Simulation summary

At the DFT (PBEsol) level, an A-step kink (close-packed edge, square microfacet) on (111) terraces of Ir [Fm-3m, cubic] (unreconstructed, from the vicinal (15 13 23) surface with kinks 12.2 Å apart and terraces 8.9 Å wide, for the Ir atom with 8 neighbours within 3.25 Å) shows an outward displacement from the bulk site (normal to the vicinal surface) of -0.11 Å, a mean change in its bond lengths from the bulk of -1.4 % and a centre of its occupied d states (relative to the Fermi level) of -3.04 eV.

According to r2SCAN meta-GGA, CoSi(110) surface [P213, cubic] (B20 structure, 15.5 Å slab, relaxed in the 1×1 cell, cut between atomic planes 0.39 Å apart, with Si outermost on both sides, for the Si atom 0.56 Å below the outermost atom) (remark: r2SCAN probably overstates the clean faces' magnetism) has an outward displacement from the bulk site of -0.01 Å, a lateral displacement from the bulk site of 0.07 Å, a Bader charge of 0.31 e, a shortest Si-Co distance of 2.245 Å and an atomic magnetic moment of 0.02 μB.

At the r2SCAN meta-GGA level, CoSi2(210) surface [Fm-3m, cubic] (fluorite-type structure, 15.4 Å slab, relaxed in the 1×1 cell, cut between atomic planes 0.59 Å apart, with Co outermost on one side and Si on the other, on the side cut with Co outermost, for the Co atom 1.22 Å below the outermost atom) (remark: r2SCAN probably overstates the clean faces' magnetism) shows an outward displacement from the bulk site of -1.71 Å, a lateral displacement from the bulk site of 0.86 Å, a Bader charge of -0.54 e and a shortest Co-Si distance of 2.198 Å.

According to r2SCAN meta-GGA, the (0001) surface of Ti2AlN [P63/mmc] (MAX-phase structure, 27.2 Å slab, relaxed in the 1×1 cell, cut between atomic planes 2.24 Å apart, with Ti outermost on one side and Al on the other, on the side cut with Al outermost, for the outermost Al atom) (remark: r2SCAN probably overstates the clean faces' magnetism) has an outward displacement from the bulk site of -0.01 Å, a lateral displacement from the bulk site of 0.00 Å, a Bader charge of -0.41 e, a shortest Al-Ti distance of 2.808 Å and an atomic magnetic moment of 0.00 μB.

At the r2SCAN meta-GGA level, the (111) surface of RuTi [Pm-3m] (15.9 Å slab, relaxed in the 1×1 cell, cut between atomic planes 0.89 Å apart, with Ti outermost on one side and Ru on the other, on the side cut with Ti outermost, for the Ru atom 0.84 Å below the outermost atom) (remark: r2SCAN probably overstates the clean faces' magnetism) shows an outward displacement from the bulk site of -0.10 Å, a lateral displacement from the bulk site of 0.00 Å, a Bader charge of -1.81 e, a shortest Ru-Ti distance of 2.546 Å and an atomic magnetic moment of 0.00 μB.

According to DFT (PBEsol), the step edge parallel to [0001] between (10-10) terraces of Co [P63/mmc, hexagonal] (unreconstructed, terrace ending in a close pair of planes, one layer high, from the vicinal (4-1-30) surface with terraces 8.6 Å wide, lowest-energy edge termination in PBEsol, whose least coordinated atom is Co with 7 neighbours, mean over the Co atoms with 10 neighbours within 2.92 Å) has an outward displacement from the bulk site (normal to the vicinal surface) of 0.01 Å, a mean change in its bond lengths from the bulk of -0.5 %, a centre of its occupied d states (relative to the Fermi level) of -2.17 eV and an atomic magnetic moment of 1.67 μB.

At the r2SCAN meta-GGA level, RuAl(311) surface [Pm-3m, cubic] (16.2 Å slab, relaxed in the 1×1 cell, cut between atomic planes 0.45 Å apart, with Ru outermost on one side and Al on the other, on the side cut with Ru outermost, for the Ru atom 0.62 Å below the outermost atom) (remark: r2SCAN probably overstates the clean faces' magnetism) shows an outward displacement from the bulk site of 0.02 Å, a lateral displacement from the bulk site of 0.23 Å, a Bader charge of -0.99 e, a shortest Ru-Ru distance of 2.431 Å and an atomic magnetic moment of 0.00 μB.

According to r2SCAN meta-GGA, the (111) surface of MgAl2O4 [Fd-3m] (spinel structure, 18.7 Å slab, relaxed in the 1×1 cell, a corrugated cut whose sides interlock by 0.65 Å, with Mg outermost on one side and O on the other, on the side cut with O outermost, for the O atom 2.04 Å below the outermost atom) (remark: may depend on the slab's thickness) has an outward displacement from the bulk site of 0.19 Å, a lateral displacement from the bulk site of 0.08 Å, a Bader charge of -1.68 e, a shortest O-Al distance of 1.84 Å and an atomic magnetic moment of 0.00 μB.

According to r2SCAN meta-GGA, TiSi2(100) surface [Cmcm, orthorhombic] (C49 structure, axes a < c < b, 15.9 Å slab, relaxed in the 1×1 cell, a cut that shares one atomic plane's atoms between the two sides, with 1 Ti and 1 Si per cell outermost on one side and 1 Ti and 3 Si per cell on the other, on the side cut with 1 Ti and 1 Si per cell outermost, for the Si atom 1.71 Å below the outermost atom) (remark: r2SCAN probably overstates the clean faces' magnetism) has an outward displacement from the bulk site of -0.01 Å, a lateral displacement from the bulk site of 0.03 Å, a Bader charge of -0.52 e, a shortest Si-Si distance of 2.463 Å and an atomic magnetic moment of 0.02 μB.